DFT results

ordered NiGa0.5Al0.5 in Fm-3m, H_i
functional: r²SCAN
remark: in a cell of 16 atoms
binding energy of one added H atom: -0.90 eV
volume that one added H atom takes up: 3.8 Å³

Mo2W2Ta in P4/mmm, no spin
functional: r²SCAN
formation energy: -0.1 eV/atom

NiFeP in P4/nmm
functional: r²SCAN
shear modulus: 84 GPa
Young's modulus: 215 GPa

Y10HfN12 in Cm
functional: r²SCAN
magnetic moment: 0.0 μB/atom

W2Ba3O9 in R-3c
functional: r²SCAN+rVV10
bulk modulus: 85 GPa

VHfO4F in P4/n
functional: r²SCAN+rVV10
density: 5.56 g/cm³
energy above competing phases: 13 meV/atom
cohesive energy: 6.63 eV/atom

lutetium tritelluride (LuTe3) in P21
functional: r²SCAN+rVV10
volume: 33 Å³/atom

Sn23Bi2Sr7O32 in P1
functional: HSE
volume: 19 Å³/atom

magnesium orthovanadate (Mg3V2O8) in P4332
functional: HSE
calculated band gap: 5.2 eV
experimental value: Mg3V2O8 (Cmce): optical gap 3.85 eV (fundamental absorption boundary, optical absorption)

ReTi15La16Ge16 in I-42m
functional: GGA-PBEsol
formation energy: -0.6 eV/atom

TaZr2LiN4 in P4/mmm
functional: r²SCAN
volume: 11 Å³/atom

cadmium gallium oxide spinel
functional: r²SCAN
density: 6.57 g/cm³
energy above competing phases: -12 meV/atom
cohesive energy: 4.45 eV/atom
experimental value: density 6.62 g/cm³ (spinel, X-ray density)

NiLaGe3 in I4mm, (110) slab, no spin
functional: r²SCAN
work function: 3.9 eV

Mo3Ti6CsC6O6 in P-62m
functional: r²SCAN
shear modulus: 47 GPa
Young's modulus: 122 GPa

AlBiBa2O6 in Fm-3m
functional: r²SCAN
volume: 13 Å³/atom

Zn3Hf3N in Fd-3m
functional: r²SCAN+rVV10
shear modulus: 98 GPa
Young's modulus: 243 GPa

MoWSe2S2 in P-6m2, (0001) slab
functional: r²SCAN+rVV10
surface energy: 0.2 J/m2

eta-trimanganese dinitride in I4/mmm
functional: r²SCAN
elongation of the equilibrium shape: 1.21
flatness of the equilibrium shape: 1
mean surface energy of the equilibrium shape: 1.07 J/m²

Mg11(CN2)9(OH)2Cl2 in P-3m1
functional: r²SCAN+rVV10
density: 2.46 g/cm³
energy above competing phases: 35 meV/atom
cohesive energy: 5.29 eV/atom

CaLi4O in P4/nmm, (001) slab
functional: r²SCAN
remark: on the CaO side of (001), N next to Ca, H to Ca and O
barrier to splitting adsorbed NH3 in r2SCAN: 0.47 eV
transition-state energy for splitting NH3 in r2SCAN: -0.11 eV

Sr4GeTe2 in I-42d, (211) slab
functional: r²SCAN
remark: may be polar
surface energy: 0.6 J/m2

molybdenum sulfoselenide (MoSeS) in P3m1
functional: r²SCAN+rVV10
formation energy: -0.9 eV/atom

LiVO3·H2O in P21/m
functional: r²SCAN+rVV10
volume: 9 Å³/atom

IrF3 in Pm-3m
functional: HSE
magnetic moment: 0.0 μB/atom

ZrCo2Si2 in Pbcm
functional: r²SCAN
spin polarisation of the current, negative for the minority spin: 57 %
lowest plasma frequency of any direction: 2.33 eV
highest plasma frequency of any direction: 3.20 eV
resistivity times mean free path: 20.0 10⁻¹⁶ Ω m²
resistivity times mean free path, along the best axis: 14.3 10⁻¹⁶ Ω m²
resistivity times mean free path, along the worst axis: 28.1 10⁻¹⁶ Ω m²

Ba6Lu6RhPd24Zn8 in Pm-3m
functional: r²SCAN
density: 9.40 g/cm³
energy above competing phases: 58 meV/atom
cohesive energy: 4.14 eV/atom
states at Fermi level: 0.33 per eV per atom

AlPtIrSi3 in R3m, (02-21) slab
functional: r²SCAN
surface energy: 1.5 J/m2

Cu47PdGe6 in P1
functional: r²SCAN
volume: 12 Å³/atom

NiScGe3 in Cmmm, (131) slab
functional: PET-MAD, on structures that it relaxed and DFT didn't
remark: on (131), with the saddle 0.60 eV below the gas
barrier to splitting gaseous H2S by a learned potential, which relaxed the structures: 0.00 eV

Ra2P2S6 in R-3m, (10-17) slab
functional: r²SCAN+rVV10
remark: perhaps lowered by a distortion
surface energy: 0.3 J/m2

MgAg2GeS4 in I-4
functional: HSE
calculated least direct gap: 2.45 eV
calculated band gap with spin-orbit coupling: 2.44 eV

Rh2Y2Si in C2/c, (11-1) slab
functional: r²SCAN
adsorption energy of whole CH4 in r2SCAN: -0.22 eV